DFT results

- Ce2OCl3 (space group C2/m): r2SCAN+U formation energy -2.98 eV per atom
- C6H9NO4 (space group P212121): r2SCAN+rVV10 shifted to the HSE06 gap refractive index at 589 nm (along a) 1.67, refractive index at 589 nm (along b) 1.62, refractive index at 589 nm (along c) 1.61
- Cs2NpS2Cl2 (space group I4/mmm): r2SCAN+rVV10 field gradient Vzz (Cs) -2.88 ×10²¹ V/m², field gradient's asymmetry (Cs) 0.01, quadrupole coupling size (Cs) 0.239 MHz, highest NQR line (Cs) 0.051 MHz, field gradient Vzz (S) 1.27 ×10²¹ V/m², field gradient's asymmetry (S) 0.16
- SrCaAg2 (space group Amm2): DFT (r2SCAN) absorption of a small sphere in water (400 to 700 nm) 43 μm²/μm³, absorption of a small sphere in water (700 to 1350 nm) 6.8 μm²/μm³
- MgPt2P (space group Pnma): DFT (r2SCAN) mean Bader basin volume (Mg) 5.6 Å³, mean Bader basin volume (Pt) 21.4 Å³, mean Bader basin volume (P) 14.5 Å³
- C26H6F4N4S4 (space group P-1): hybrid DFT (HSE06) calculated least direct gap 0.72 eV, calculated band gap with spin-orbit coupling 0.70 eV
- Ca2Ir4ZnSi3 (space group P-4m2): DFT (r2SCAN) absorption of a small sphere in water (400 to 700 nm) 17 μm²/μm³, absorption of a small sphere in water (700 to 1350 nm) 5.1 μm²/μm³
- Y3Mg3AgZn2 (space group P-62m): DFT (r2SCAN) (remark: metallic, and in good metals electrons carry most of the heat) bulk over shear modulus 2.06, longitudinal sound speed 4.61 km/s, transverse sound speed 2.50 km/s, mean sound speed 2.79 km/s, Debye temperature 292 K, minimum lattice thermal conductivity 0.66 W/(m K)